Simulation summary

Calculations on a substitutional Nb impurity at the W site in tantalum tungsten silicide (TaWSi4) in C2/m, no. 12 (25% Nb doping) with r2SCAN yield a unit cell dimension a of 8.643 Å, a unit-cell parameter b of 3.249 Å, a c-axis length of 6.502 Å, an average distance from the impurity site to the 10 nearest atoms of 2.663 Å and a relative change in volume per atom of 1.057 %.